Computed values

r²SCAN gives Co7Cu (Fm-3m) a lattice constant a of 7.038 Å, a density of 9.071 g/cm³ and a mean distance to the nearest neighbour of 2.488 Å.

rVV10 predicts that C6H10Se6 (C2) (at 6 GPa) has a hole mass (harmonic mean over directions) of 2.127 m_e.

evGW0@PBEsol predicts that Rb3AlF6 (I4/mmm) has a theoretical smallest direct gap of 9.769 eV.

PBEsol gives NdNiAl2 (Cmcm) (-1% uniaxial strain along [001]) a lattice constant a of 4.067 Å, a lattice constant b of 10.47 Å, a lattice constant c of 6.842 Å, a density of 5.858 g/cm³, a mean distance to the nearest neighbour of 2.512 Å and a shortest distance from Al to its first shell of neighbours of 2.422 Å.